Calculated properties

orthorhombic lead monoselenide [Cmcm]
functional: rev-vdW-DF2
density: 8.279 g/cm³
mean distance to the nearest neighbour: 2.847 Å
lattice constant a: 4.279 Å
lattice constant b: 11.99 Å
lattice constant c: 4.474 Å
shortest distance from Pb to another atom: 2.847 Å
measured: PbSe (clausthalite, Fm-3m): density = 8.1 g/cm³ (288 K)

La2BiScO6 [P4/mmm]
functional: MS2
density of states within about 0.2 eV of the Fermi level: 0.364 states/eV per atom